DFT results

With r2SCAN+rVV10, we obtain for a shorted capacitor of wurtzite Al0.67Sc0.33N (0001) between Pt(111) electrodes (8 cation planes thick, ordered alloy with zigzag chains of the rarer cation, fcc Pt strained to fit the film, abrupt single-domain model, with Al in place of all the outermost cations at its top interface, polarized toward the top interface) (remark: the same calculation in HSE06 missed its lab check) an electron barrier (interface that the polarization points away from) of 1.74 eV, an electron barrier (interface that the polarization points toward) of 1.92 eV, a hole barrier (interface that the polarization points away from) of 1.50 eV and a hole barrier (interface that the polarization points toward) of 1.32 eV.

With r2SCAN+rVV10, we obtain for the reaction 1/2 Cl2(g) → Cl(surface) on silver (100) surface, bare before adsorption, with 9.0 × 10¹⁴ Cl atoms/cm² adsorbed (in-plane supercell area: 1.33 nm2) (remark: this method missed its lab check; a rebuilt layer, which a real surface needn't reach) a mean reaction energy (from zero up to this coverage) of -1.76 eV and a mean reaction energy (from 6.0 per nm² up to this coverage) of -1.02 eV.

With HSE06, we obtain for Te at the P site of monolayer black phosphorus (free-standing) (remark: such values missed their lab check) a transition level above valence band (+1/0) of 0.49 eV, a transition level below conduction band (+1/0) of 1.10 eV and a transition level relative to the vacuum level (+1/0) of -4.97 eV.

Calculations on the C2H2 + O → CHC + OH reaction with all species adsorbed on Mo(321) with rev-vdW-DF2 yield a C-H distance in the transition state (breaking bond) of 1.43 Å, a H-O distance in the transition state (forming bond) of 1.29 Å, a magnitude of the transition state's imaginary frequency (rigid slab) of 1526 cm-1, a net Bader charge on the adsorbate in the transition state of -2.13 e and a zero-point correction to the forward barrier of -0.12 eV.

With r2SCAN ΔSCF on r2SCAN+rVV10 geometries, we obtain for a C atom (in C8H10O2Ru; bonded to O and Ru, and to 3 W of the surface) of the adsorbed product of the step Ru(dmbd)(CO)3 → Ru(dmbd)(CO)2* + CO* (dmbd = 2,3-dimethylbutadiene) on adsorbate-free W(110) (coverage = 0.88/nm2) (remark: not checked against measurements; the product may have lower forms) a core-level C 1s binding-energy shift (relative to C bonded to O and Ru in gaseous Ru(dmbd)(CO)3, after adding the adsorbate-free surface's work function) of -3.57 eV, an initial-state part of the C 1s shift (relative to C bonded to O and Ru in gaseous Ru(dmbd)(CO)3, after adding the adsorbate-free surface's work function) of -0.15 eV and a final-state (screening) part of the C 1s shift (relative to C bonded to O and Ru in gaseous Ru(dmbd)(CO)3, after adding the adsorbate-free surface's work function) of -3.42 eV.

With scalar-relativistic Hartree-Fock, we obtain for a pair of neutral Ne and La atoms in vacuum (head-on approach along the lowest potential curve found, at the stated c.m. energy) (remark: not checked against measurements) a distance of closest approach (at 1000 eV) of 0.510 Å and a distance of closest approach (at 3000 eV) of 0.3408 Å.

Calculations on a pair of neutral H and Na atoms in vacuum (lowest state identified, spin-unrestricted SCF) with scalar-relativistic r2SCAN yield a net number of unpaired spins (0.6 Å apart) of 0.00, a net number of unpaired spins (0.7 Å apart) of 0.00, a net number of unpaired spins (0.8 Å apart) of 0.00, a net number of unpaired spins (0.9 Å apart) of 0.00, a net number of unpaired spins (1 Å apart) of 0.00 and a net number of unpaired spins (1.1 Å apart) of 0.00.

With r2SCAN ΔSCF on r2SCAN+rVV10 geometries, we obtain for a surface O atom (bonded to Si, and to Si of the adsorbate; 0.1 Å above the adsorbate-free surface's top heavy atom) beside the adsorbed product of the step O-Si(SiCl3)Cl2* + H2O → O-Si(SiCl3)Cl(OH)* + HCl (earlier: Si2Cl6 binds at O-H and loses Cl as HCl; SiCl3 = trichlorosilyl) on SiO2(101) (α-cristobalite, single SiOH: 4.9 nm⁻²) (coverage = 0.61/nm2) (remark: its lab check passed, but had no case like this; the product may have lower forms) a core-level O 1s binding energy (from the vacuum level of the adsorbate-free surface, calibrated to one measured line) of 538.08 eV, a core-level O 1s binding-energy shift (relative to the substrate's own line) of 0.11 eV, an initial-state part of the O 1s shift (relative to the substrate's own line) of 0.30 eV and a final-state (screening) part of the O 1s shift (relative to the substrate's own line) of -0.19 eV.